DFT results

formula, symmetry, case, theory, result
Ti2NbV, Imm2, (101) surface, r²SCAN, E_surf 2.0 J/m²
Ba2SmMgN3, "Cm, monoclinic", -, r²SCAN, formation energy from the elements -0.9 eV atom⁻¹
CrNb2O3, P4/mmm, -, r²SCAN, computed bandgap 0.0 eV
Cu2NiO3, "Pmmn, orthorhombic", -, r²SCAN+U, "energy lowering from the trial's own spin structure to the most stable one found, whether collinear or non-collinear 0.0 meV per magnetic atom; non-collinear energy gain ΔE at fixed cell and atomic positions 0.0 meV per magnetic atom; noncollinear (NCL) energy gain ΔE vs. the lowest collinear (CL) state 0.0 meV per magnetic atom; noncoplanar stabilization energy relative to the most stable coplanar or collinear spin configuration 0.0 meV per magnetic atom; stabilization energy of the lowest collinear or noncollinear state relative to the ferromagnet 81 meV per magnetic atom; magnetisation μ₀M with spins free to rotate 0.00 T"